DFT (r2SCAN) run on interstitial O at the coincidence interface of Si-terminated NiSi2(111) with O-terminated α-quartz SiO2(0001), one solute atom per 0.88 nm², matched at 7:4 surface cells, rotated by 19.1°, SiO2 strained by 2.4% and 2.4% (remark: not checked against measurements; an idealized interface, with no sites tried inside the SiO2; the partner has distorted; may depend strongly on the coverage) finished: ground-state-site segregation energy from an interstitial site in bulk NiSi2 (negative if energetically favourable) = -3.68 eV
r2SCAN+rVV10//rev-vdW-DF2 run on NiSi(010) surface step SiHCl3(ad) → SiCl3(ad) + H(ad) (Ni/Si-terminated, cell edges b < a < c) (remark: the same calculation in rev-vdW-DF2 missed its lab check) finished: forward barrier Ea,fwd, referenced to the adsorbed reactant = 0.00 eV, transition-state level on the energy profile, with the gas-phase reactant as zero = -1.24 eV
DFT (r2SCAN) run on interstitial hydrogen close to the interface of SiO2 with the (1-100) face of 4H-SiC, 1.8 Å into the amorphous SiO2 from interface 2, bonded to 1 O at charge +1, bonded to 1 O at charge -1 (remark: one site in one model; shallow levels aren't counted; involves a charge that breaks a bond of the interface's own; the H stays a proton, with its electrons on the stack's own atoms) finished: favoured charge state with the Fermi energy at the 4H-SiC VBM = 1 e, equilibrium defect charge with EF aligned to the bottom of the conduction band of 4H-SiC = -1 e
r2SCAN with semicore states run on amorphous InGaO_x (In/Ga = 1/2), Ga atom (bonded to 4 O at 1.83 to 1.88 Å) (the higher in coupling of 2 such), defect-free, quenched sample 3 (remark: such values missed their lab check; a learned potential made the glass) finished: ⁷¹Ga NMR quadrupolar coupling parameter C_Q = 7.3 MHz
RPBE on rescaled r2SCAN geometries run on CuAl2 in I4/mcm, Mn-F pair (Mn on Cu's site and interstitial F), θ phase structure, 96-site supercell (remark: not checked against measurements; the functionals find different magnetic states) finished: Eb of the most stable configuration found (Eb > 0 for attraction) = 0.007 eV
binary-encounter-Bethe (BEB) theory on G0W0 levels//ωB97X-D3(BJ) run on gaseous MeNO2, name: nitromethane (remark: not checked against measurements) finished: total ionization cross section at an incident electron energy of 12 eV = 0.0251 Å², total ionization cross section at an incident electron energy of 15 eV = 0.531 Å², total ionization cross section at an incident electron energy of 20 eV = 1.73 Å², total ionization cross section at an incident electron energy of 30 eV = 4.10 Å², total ionization cross section at an incident electron energy of 50 eV = 6.49 Å², total ionization cross section at an incident electron energy of 70 eV = 7.30 Å²
harmonic transition-state theory on optB88-vdW//rev-vdW-DF2 run on the reaction RhCp(CO)2* → RhCp(CO)* + CO* on Rh(100) (remark: the same calculation in rev-vdW-DF2 missed its lab check on barriers) finished: log10 of the probability of reaction per surface impingement from the gas at 300 °C = 0.0
HSE06 on r2SCAN geometries run on Si in Fd-3m, Cr on Si's site at the 90° Shockley partial, Burgers vector 1/6⟨112⟩, line along ⟨110⟩, glide plane (111), core structure: glide set, with the double-period reconstruction, one defect per 15.4 Å of line (remark: not checked against measurements) finished: thermodynamically stable defect charge state at the core, midgap Fermi level = -1 e, equilibrium charge state q in the bulk for EF = E_VBM + Eg/2 = 0.00 e, 0/-1 charge-state transition energy at the dislocation core, referenced to the bulk valence band edge = 0.31 eV, Fermi level above the bulk VBM at which the defect in the bulk changes between charge states 0 and -1 = 0.88 eV
r2SCAN molecular dynamics run on bare wurtzite ZnO(10-10), recoil ejection of Zn from the surface, kick 50° from the outward normal at a random open azimuth to the Zn atom, which has 3 Zn-O bonds to the surface and lies 0.34 Å below the highest atom, 1.34 nm² cell at 0 K, one trajectory after a recoil of 10.81 eV (remark: may be off, as the trajectory didn't conserve energy well) finished: change in potential energy ΔU at t = 169.39 fs = 6.86 eV, change in potential energy ΔU at t = 217.39 fs = 6.85 eV
HSE06-D3(BJ)//r2SCAN+rVV10 run on clean AlN(000-1) with a 2×2 Al-adatom reconstruction, reaction N2H4(g) → N2H3* + H* (dissociative adsorption; N2H3 goes to the Al adatom and H to the N rest atom) at an adatom and the nearest rest atom (bare Al and bare N), 1.00 nm² cell (remark: not checked against measurements) finished: adsorption energy prior to reaction, negative for binding = -2.25 eV, ΔE_rxn from the separated reactants to the product = -3.24 eV
r2SCAN+rVV10 run on a shorted capacitor of polar (Pca21) Hf0.5Zr0.5O2 (111) between Pt(111) electrodes, 6 cation planes thick, ordered alloy, fcc Pt strained to fit the film, abrupt single-domain model, polarization counted from cubic fluorite, with W in place of all the outermost cations and 1 O added for each outermost cation at its top interface, polarized away from the top interface (remark: not checked against measurements; an electrode reconstructed; sensitive to spin; the film became distorted at an interface) finished: electric displacement field at the center of the film = 32.6 μC/cm2
harmonic transition-state theory on rev-vdW-DF2 run on step HCHO* → HCO* + H* on hfac-precovered Ir(111) (1.9 hfac/nm²), 1.61 nm² cell, hfac: hexafluoroacetylacetonate (remark: this method missed its lab check on clean surfaces' barriers; the saddle is mainly another motion than the bond's breaking) finished: log10 of the forward rate constant in s⁻¹ at 200 °C = 10.8, log10 of the forward rate constant in s⁻¹ at 300 °C = 11.2, log10 of the forward rate constant in s⁻¹ at 400 °C = 11.5, log10 of the site-normalized backward rate constant in s⁻¹ at unit coverages, 300 °C = 5.0